Calculated properties

Formula, Symmetry, Theory, Result
ScCrO₂Cl₂, No. 25, r2SCAN+U+rVV10, Vzz at the Sc nucleus -2.36 ×10²¹ V/m²; electric field gradient asymmetry η at the scandium nucleus 0.32; Sc NQCC (absolute value) 12.6 MHz; highest Sc NQR frequency 2.67 MHz; Vzz at the Cr nucleus -2.36 ×10²¹ V/m²; electric field gradient asymmetry η at the chromium nucleus 0.43
Ba₂MgF₆, No. 139, r2SCAN meta-GGA, band gap pressure coefficient 1.2 meV/GPa; calculated slope of Eg versus the natural logarithm of volume -0.08 eV; calculated hydrostatic deformation potential of the lowest direct gap (dE/d ln V) -0.05 eV; K 67.0 GPa